Simulation summary

When the dissociation of gaseous SnH2(NH2)2 into SnH2(NH2) and NH2 is calculated with B2GP-PLYP-D3(BJ)//ωB97X-D3(BJ) (remark: not checked against measurements), the bond dissociation energy at 0 K is 3.11 eV.